First-principles data

Formula, Symmetry, Theory, Energy of formation [eV/atom]
VBe16Sn7Ge8As32, P-4, r2SCANh, -0.24